First-principles data

Y3CuO6 (P-1), temperature: 600; Boltzmann equation in the hybrid HSE06; orientationally averaged κph at T = 600 K from the BTE with HSE06 force constants: 3.46 W m-1 K-1; smallest eigenvalue of κ_lat (HSE06, phonon BTE, T = 600 K): 3.02 W m-1 K-1; ratio of largest to smallest principal lattice thermal conductivity at 600 K from the phonon Boltzmann equation at the HSE06 level: 1.29; mode-averaged relative phonon linewidth ⟨Γ/ω⟩ (HSE06 + BTE, 600 K): 6.77 %; relative coherence contribution to the lattice thermal conductivity at 600 K (BTE, HSE06): 18.61 %